bilayer of GaSe-type GaInTe2 (Te-Ga-In-Te from the bottom) in AbbA CaaC stacking, atomic planes listed from the bottom, A/B/C for anions and a/b/c for cations
functional: rev-vdW-DF2
remark: not checked against measurements; sensitive to the choice of valence shells
energy referenced to the AbbA BccB configuration: 5.59 meV per unit cell
interlayer distance between facing atomic planes: 3.331 Å

a parallel bilayer of GaSe-type AlTe midway between AbbA BccB and AbbA CaaC stacking, sites lettered from the bottom, anions in capitals
functional: r2SCAN+rVV10
remark: not checked against measurements
energy referenced to the AbbA BccB configuration: 15.94 meV per unit cell
interlayer distance between facing atomic planes: 3.751 Å

bilayer of GaSe-type GaInS2 (S-Ga-In-S from the bottom) on GaSe-type GaInS2 (S-In-Ga-S from the bottom) in AbbA AbbA stacking, atomic planes listed from the bottom, A/B/C for anions and a/b/c for cations
functional: DFT (LDA)
remark: not checked against measurements
energy referenced to the AbbA BccB configuration: 66.95 meV per unit cell
interlayer distance between facing atomic planes: 3.732 Å

bilayer of GaSe-type Ga2SeTe (Se-Ga-Ga-Te from the bottom) in AbbA CaaC stacking, atomic planes listed from the bottom, A/B/C for anions and a/b/c for cations
functional: rev-vdW-DF2
remark: not checked against measurements; sensitive to the choice of valence shells
energy referenced to the AbbA BccB configuration: 7.25 meV per unit cell
interlayer distance between facing atomic planes: 3.333 Å